Calculated properties

Within r2SCAN on r2SCAN+rVV10 geometries, a C atom (in C12H34N4Zr; bonded to 3 H and N; C-N 1.45 Å) of reacted Zr(NEtMe)4 (turned into C12H34N4Zr (with H2 from the slab, on O)) on (101) surface of α-cristobalite SiO2 with a single-silanol density of 4.9 nm⁻² (adsorbate coverage of 0.61 per nm²) (remark: other products may be lower) is found to have a Bader charge on C in the ground state of 0.36 e, a Bader charge of C with the core hole (hole charge included) of -0.77 e and a Bader electrons gained by the adsorbate upon core-hole creation (overestimates the charge transfer) of 0.09.